Formula	Space group	Functional	Result
Pd7Cu2Zn2	C2/m	r²SCAN	R at λ = 450 nm 56 %; R at λ = 550 nm 60 %; R at λ = 633 nm 61 %; R at λ = 650 nm 61 %
RhCu3Al4	P4/mmm	r²SCAN	CIE 1976 lightness 84; CIE a* 0.00; color parameter b* 3; C*ab 3
LaNiC2	Cc	r²SCAN	2p orbital population per C atom (occupied states) 3.1; centroid of the occupied C 2p PDOS (EF = 0) -5.43 eV
Sr2Mg3Al	R-3m	r²SCAN	optical absorption per unit volume of a small spherical particle in water between 400 and 700 nm 31 μm²/μm³; optical absorption per unit volume of a small spherical particle in water between 700 and 1350 nm 4.4 μm²/μm³